{"formula": "4H-SiC", "sg": "P6_3mc, hexagonal", "case": "Si-site Mo (MoSi), 4H polytype, quasi-cubic (k) Si site, charge +2, no free-carrier scattering, 1e20 defects/cm³", "xc": "r2SCAN + T-matrix and Boltzmann transport", "remark": "this method missed its lab check on dopants that give free carriers", "mean rate of pure mass-difference scattering of phonons by defects at 2 THz [ns⁻¹]": 0.50, "mean rate of pure mass-difference scattering of phonons by defects at 3 THz [ns⁻¹]": 3.5, "mean rate of pure mass-difference scattering of phonons by defects at 4 THz [ns⁻¹]": 19, "mean rate of pure mass-difference scattering of phonons by defects at 6 THz [ns⁻¹]": 330, "mean rate of pure mass-difference scattering of phonons by defects at 8 THz [ns⁻¹]": 92, "mean rate of pure mass-difference scattering of phonons by defects at 12 THz [ns⁻¹]": 60}